First-principles data

Calculations on Cs2PbBrI3 (Immm, orthorhombic) (ε_biax = -0.8% in the (001) plane) with PBEsol yield a mean electronic relative permittivity of 4.386 and a long-wavelength refractive index (mean over directions) of 2.094.
With PBEsol, we obtain for Cd2GeSe4 (I-42m, tetragonal) (remark: doubtful) a mean electronic relative permittivity of 7.324 and a long-wavelength refractive index (mean over directions) of 2.706.
With r2SCAN+D4, we obtain for ordered Cs0.5K0.25Rb0.25CaSb (I4mm, tetragonal) (-0.5% [100] uniaxial strain) a mean electronic relative permittivity of 5.504 and a long-wavelength refractive index (mean over directions) of 2.346.
With PBEsol, we obtain for Sr2Na2AsPO8 (Amm2, orthorhombic) a mean electronic relative permittivity of 2.813 and a long-wavelength refractive index (mean over directions) of 1.677.
Calculations on KCN (Pmmn) with r2SCAN yield a mean electronic relative permittivity of 2.026 and a long-wavelength refractive index (mean over directions) of 1.423. When KCN (cubic, Fm-3m) is measured, the refractive index is 1.41 (at 589 nm).
With PBEsol, we obtain for SrBiBS4 (C2/m) a mean electronic relative permittivity of 7.854 and a long-wavelength refractive index (mean over directions) of 2.802.
Calculations on Li2RbPSe4 (I-42m, tetragonal) with PBEsol yield a mean electronic relative permittivity of 5.071 and a long-wavelength refractive index (mean over directions) of 2.252.
Calculations on ordered LiBeP0.5Sb0.5 (P4mm, tetragonal) with AK13 yield a mean electronic relative permittivity of 8.340 and a long-wavelength refractive index (mean over directions) of 2.888.